Calculated properties

| compound | symmetry | theory | remark | effective mass of electrons [m_e] |
|---|---|---|---|---|
| Ac1 Na2 S4 Y1 | P2/m, no. 10 | PBEsol | doubtful | 0.56 |